## Fr3CuAg2Sb2 in C2/m
r²SCAN results
harmonic mean of the directional hole effective masses: 0.752 m₀
modulus of rigidity (Hill average): 5.86 GPa
E_VRH: 15.81 GPa
polycrystalline Poisson's ratio ν (Hill average): 0.349
polycrystalline longitudinal sound velocity: 1.982 km/s
vt (polycrystal): 0.956 km/s

## HfTeSe4 in C2/m, sheet, 3 layers
optB88-vdW results
harmonic mean of the directional hole effective masses: 0.164 m₀

## scheelite-type CaMoO4 in I41/a
TASK results
harmonic mean of the directional hole effective masses: 1.967 m₀

## Zn2Cd3STe4 in P1
PBEsol results
harmonic mean of the directional hole effective masses: 0.164 m₀